First-principles data

r²SCAN gives an ordered alloy with Sn substituting for 1 of 16 Si atoms in Si in No. 227 (F-43m Si15Sn cell, zero net charge, (111)[11-2] shear deformation with all other strains free to relax) (remark: on a k-mesh that may miss the band edges) a calculated bandgap E_g under 17.5% shear deformation (lowest empty minus highest filled level, zero when the guest atom adds free electrons or holes) of 0.00 eV, a calculated bandgap E_g under 21% shear deformation (lowest empty minus highest filled level, zero when the guest atom adds free electrons or holes) of 0.00 eV, a calculated bandgap E_g under 24.5% shear deformation (lowest empty minus highest filled level, zero when the guest atom adds free electrons or holes) of 0.00 eV, a calculated bandgap E_g under 28% shear deformation (lowest empty minus highest filled level, zero when the guest atom adds free electrons or holes) of 0.00 eV, a calculated bandgap E_g under 31.5% shear deformation (lowest empty minus highest filled level, zero when the guest atom adds free electrons or holes) of 0.00 eV and a calculated bandgap E_g under 35% shear deformation (lowest empty minus highest filled level, zero when the guest atom adds free electrons or holes) of 0.00 eV.

r²SCAN gives InP in No. 216 (pure shear stress on the (110) plane in the [001] direction) an elastic strain energy per atom at a shear strain of 21% of 167.7 meV per atom, an elastic strain energy per atom at a shear strain of 24.5% of 232.9 meV per atom, an elastic strain energy per atom at a shear strain of 26.2% of 275.0 meV per atom, an elastic strain energy per atom at a shear strain of 27.1% of 296.8 meV per atom and an elastic strain energy per atom at a shear strain of 28% of 335.7 meV per atom.

r²SCAN gives an O atom (bonded to 1 Ga and 2 Zn; 2.96 Å from the defect) at an O vacancy holding one H (charge +1; as H on metal; the missing O was bonded to 1 Ga and 3 Zn; nearest metals Zn at 1.7 Å, Zn at 1.9 Å, Zn at 2.2 Å, Ga at 2.9 Å and Zn at 2.9 Å) in amorphous oxide with a metal composition of In:Ga:Zn = 1:3:6 (remark: such values missed their lab check; a learned potential made the glass) a ¹⁷O quadrupolar coupling constant C_Q of 5.55 MHz and an asymmetry η_Q of the quadrupole coupling tensor of 0.33.

r²SCAN gives the recoil ejection of Cl from the surface of surface obtained by adding 2.8 Cl atoms per nm² to bare Cu(110) (outward normal impulse on an outermost chlorine atom bound to the surface via 2 copper neighbors, 0.72 nm² simulation cell at 0 K) (remark: this method missed its lab check on differences between elements' cohesive energies) a rigid dissociation energy for loss of neutral Cl (no atoms relaxed) of 3.73 eV.